DFT results

Compound, Case, Theory, Remark, log10 of the ratio of the uptake rate on W(110) to that on SiO2 at 250 °C
bare W(110) vs. a-SiO2 (4.1 OH/nm²), "initial uptake of TaCl5 after the inhibitor (dimethylamino)trimethylsilane (100 Pa; a layer with a one-molecule gap in each cell wherever it stays), precursor partial pressure 10 Pa", transition-state theory on rev-vdW-DF2//r2SCAN+rVV10 (no better than guessing on published processes), "this method missed its lab check on sticking probabilities; first steps on ideal surfaces, not a film's selectivity; one patch of a glass that a learned potential made; the slab has a lower form; this approach missed its lab check on selectivity; uptake on W(110) may be too high", 6.1